* In3Ga3AsSb5 (space group P3m1), neutral In vacancy (site 3 of 3), 36-atom cell, from the pure elements: GAM energy of formation 1.62 eV
* ordered KTa$_{0.5}$Nb$_{0.5}$O$_3$ (space group Imm2), V$_{\mathrm{O}}$ (q = 0) (site 1 of 3), 30-atom cell, chemical potentials of the pure elements: r2SCAN energy of formation 5.93 eV
* Zr3RuFe2 (space group P4/mmm), neutral Zr vacancy (8-fold site), 24-atom cell, from the pure elements: HSE06 (remark: doubtful: it includes the strain energy of another functional's geometry) energy of formation 1.48 eV
* HfPd$_{14}$Ag (space group P4/mmm), V$_{\mathrm{Pd}}$ (q = 0) (site 2 of 5), 32-atom cell, chemical potentials of the pure elements: r2SCAN energy of formation 1.09 eV
* W3SnS7Se (space group P3m1), neutral W vacancy (site 2 of 3), 36-atom cell, from the pure elements: rev-vdW-DF2 (remark: doubtful: it includes the strain energy of another functional's geometry) energy of formation 5.32 eV
* TaNb$_5$As$_2$P$_4$ (space group P1), As$_{\mathrm{Nb}}$ (q = 0) (site 3 of 5), 48-atom cell, chemical potentials of the pure elements: MACE-MPA-0+D3(BJ) (machine-learned potential) energy of formation 3.12 eV
* Ba$_2$CuGe$_3$ (space group Fmmm), V$_{\mathrm{Ge}}$ (q = 0) (site 2 of 2), 24-atom cell, chemical potentials of the pure elements: PET-MAD-S 1.6 (machine-learned potential) energy of formation 1.88 eV
* HfCu$_4$Zn (space group F$\bar{4}$3m), V$_{\mathrm{Hf}}$ (q = 0), 24-atom cell, chemical potentials of the pure elements: GAM (remark: doubtful: it includes the strain energy of another functional's geometry) energy of formation 2.78 eV